Calculations on orthorhombic Hg4SSe2Te (space group No. 65) with hybrid DFT (HSE06) yield a density of states within about 0.2 eV of the Fermi level of 0.386 states/eV per atom.
With DFT (PBEsol), we obtain for orthorhombic ZnAsS (space group No. 31) a density of states within about 0.2 eV of the Fermi level of 0.301 states/eV per atom, a shear modulus (Hill average) of 28.63 GPa, a Young's modulus (Hill average) of 75.94 GPa, a Drude plasma energy (mean over directions) of 4.613 eV, a resistivity times mean free path, ρλ (mean over directions) of 17.11 10⁻¹⁶ Ω m² and a Poisson's ratio (Hill average) of 0.326.
Calculations on tetragonal TiPd5Zn (space group No. 123) with DFT (r2SCAN) yield a density of states within about 0.2 eV of the Fermi level of 0.623 states/eV per atom.
Calculations on orthorhombic Ta2NbAsP2 (space group No. 38) (uniaxial strain ∥ [001]: -3%) with DFT (r2SCAN) yield a density of states within about 0.2 eV of the Fermi level of 0.142 states/eV per atom, an energy relative to the unstrained cell of 10.54 meV/atom and a uniaxial stress, positive in tension of -6.736 GPa.
With r2SCAN-L, we obtain for TiNbC2 (space group R-3m) a density of states within about 0.2 eV of the Fermi level of 0.324 states/eV per atom and a mean Fermi velocity of 6.054 10⁵ m/s.
With BEEF-vdW, we obtain for Ba2MgAu (space group P4/mmm) a density of states within about 0.2 eV of the Fermi level of 1.124 states/eV per atom and a mean Fermi velocity of 4.016 10⁵ m/s.
With hybrid DFT (HSE06), we obtain for monoclinic La2AgGa3 (space group No. 8) a density of states within about 0.2 eV of the Fermi level of 0.369 states/eV per atom.
Calculations on In4C3 (space group R-3m) with DFT-LDA yield a density of states within about 0.2 eV of the Fermi level of 0.053 states/eV per atom.
Calculations on BaMgAg2In (space group I-4m2) with DFT (PBEsol) yield a density of states within about 0.2 eV of the Fermi level of 0.584 states/eV per atom, a shear modulus (Hill average) of 14.37 GPa, a Young's modulus (Hill average) of 39.16 GPa, an elastic constant C11 of 58.52 GPa, an elastic constant C12 of 38.74 GPa and an elastic constant C13 of 41.75 GPa.
With r2SCAN+rVV10+SOC, we obtain for monoclinic ScHfZr3 (space group No. 8) ((001) biaxial strain, ε = +2.4%) a density of states within about 0.2 eV of the Fermi level of 1.453 states/eV per atom.
With DFT (r2SCAN), we obtain for cubic Ti2MoAl (space group No. 225) a density of states within about 0.2 eV of the Fermi level of 0.656 states/eV per atom, a mean Fermi velocity of 3.315 10⁵ m/s, a shear modulus (Hill average) of 58.44 GPa, a Young's modulus (Hill average) of 156.1 GPa, an elastic constant C11 of 222.5 GPa and an elastic constant C12 of 125.9 GPa.
Calculations on B1 ZrN (+2.25% [001]/[110] shear strain) with AM05 yield a density of states within about 0.2 eV of the Fermi level of 0.318 states/eV per atom, a mean Fermi velocity of 10.45 10⁵ m/s, an energy relative to the unstrained cell of 1.878 meV/atom and a shear stress of 2.459 GPa.
With DFT-LDA, we obtain for orthorhombic NbCoMo4 (space group No. 35) ((001) biaxial strain, ε = +1.6%) a density of states within about 0.2 eV of the Fermi level of 0.776 states/eV per atom.
With WC, we obtain for hexagonal Zn3Ag (space group No. 187) (remark: doubtful) a density of states within about 0.2 eV of the Fermi level of 0.207 states/eV per atom and a mean Fermi velocity of 12.05 10⁵ m/s.
Calculations on ZrTa2Ti3 (space group P4/mmm) with DFT (PBEsol) yield a density of states within about 0.2 eV of the Fermi level of 1.663 states/eV per atom, a shear modulus (Hill average) of 30.28 GPa, a Young's modulus (Hill average) of 84.14 GPa, an elastic constant C11 of 156.6 GPa, an elastic constant C12 of 104.6 GPa and an elastic constant C13 of 114.5 GPa.
With M06-SX, we obtain for tetragonal ZrZn2Sb (space group No. 119) a density of states within about 0.2 eV of the Fermi level of 0.251 states/eV per atom and a mean Fermi velocity of 7.017 10⁵ m/s.
With HSEsol, we obtain for cubic MnPd2Ga (space group No. 225) a density of states within about 0.2 eV of the Fermi level of 0.343 states/eV per atom, a spin polarisation near the Fermi level of -14.05 % and a largest spin moment on one atom of 4.369 μB.
Calculations on L12 Pt3Cd with rSCAN (remark: doubtful) yield a density of states within about 0.2 eV of the Fermi level of 0.922 states/eV per atom and a mean Fermi velocity of 4.224 10⁵ m/s.
With hybrid DFT (HSE06), we obtain for rhombohedral Ba2PtGa (space group No. 160) a density of states within about 0.2 eV of the Fermi level of 0.926 states/eV per atom.
With PBEsol+SOC, we obtain for hexagonal V4C2AsSe (space group No. 187) (constrained to the Ti4C2AsSe lattice) a density of states within about 0.2 eV of the Fermi level of 0.855 states/eV per atom.
Calculations on monoclinic MoNbRuCu (space group No. 10) with hybrid DFT (HSE06) yield a density of states within about 0.2 eV of the Fermi level of 0.540 states/eV per atom and a mean Fermi velocity of 5.682 10⁵ m/s.
With DFT (r2SCAN), we obtain for tetragonal W2IrNiCu2Al2 (space group No. 115) a density of states within about 0.2 eV of the Fermi level of 0.726 states/eV per atom.
With hybrid DFT (HSE06), we obtain for Tl2SnSTe2 (space group P3m1) a density of states within about 0.2 eV of the Fermi level of 0.492 states/eV per atom, a shear modulus (Hill average) of 4.60 GPa, a Young's modulus (Hill average) of 12.81 GPa, an elastic constant C11 of 41.67 GPa, an elastic constant C12 of 30.22 GPa and an elastic constant C13 of 15.65 GPa.
Calculations on LaGaSi (space group C2/m) with DFT (PBEsol) yield a density of states within about 0.2 eV of the Fermi level of 0.499 states/eV per atom, a Drude plasma energy (mean over directions) of 2.887 eV and a resistivity times mean free path, ρλ (mean over directions) of 25.03 10⁻¹⁶ Ω m².
Calculations on hexagonal FeNi5 (space group No. 189) with HISS yield a density of states within about 0.2 eV of the Fermi level of 0.423 states/eV per atom, a spin polarisation near the Fermi level of -49.87 % and a largest spin moment on one atom of 3.581 μB.
Calculations on cubic ZrIrAgIn (space group No. 216) with SCAN yield a density of states within about 0.2 eV of the Fermi level of 0.659 states/eV per atom and a mean Fermi velocity of 4.073 10⁵ m/s.
With DFT (PBEsol), we obtain for orthorhombic Ru2PtNi (space group No. 65) ((100) biaxial strain, ε = +0.8%) a density of states within about 0.2 eV of the Fermi level of 1.500 states/eV per atom, a mean Fermi velocity of 3.522 10⁵ m/s, a Drude plasma energy (mean over directions) of 7.436 eV, a resistivity times mean free path, ρλ (mean over directions) of 4.199 10⁻¹⁶ Ω m², an energy relative to the unstrained cell of 2.547 meV/atom and a mean in-plane stress, positive in tension of 3.709 GPa.
With hybrid DFT (HSE06), we obtain for NiAl2 (space group P-62m) (on the lattice of IrAl2) a density of states within about 0.2 eV of the Fermi level of 0.302 states/eV per atom.
With DFT (PBEsol), we obtain for GaAl3N2As2 (space group P3m1) a density of states within about 0.2 eV of the Fermi level of 0.088 states/eV per atom.
Calculations on tetragonal Au2AgCu2Sn (space group No. 115) with hybrid DFT (HSE06) yield a density of states within about 0.2 eV of the Fermi level of 0.272 states/eV per atom.
With DFT (r2SCAN), we obtain for hexagonal Ga5Si (space group No. 189) a density of states within about 0.2 eV of the Fermi level of 0.397 states/eV per atom, a Drude plasma energy (mean over directions) of 12.56 eV, a Drude plasma energy (in the basal plane) of 12.61 eV, a Drude plasma energy (along c) of 12.47 eV, a resistivity times mean free path, ρλ (mean over directions) of 5.128 10⁻¹⁶ Ω m² and a resistivity times mean free path, ρλ (in the basal plane) of 5.099 10⁻¹⁶ Ω m².
Calculations on tetragonal Rh2NiCu4 (space group No. 139) (constrained to the Rh2NiZn4 lattice) with hybrid DFT (HSE06) yield a density of states within about 0.2 eV of the Fermi level of 0.450 states/eV per atom, a spin polarisation near the Fermi level of -45.20 % and a largest spin moment on one atom of 0.976 μB.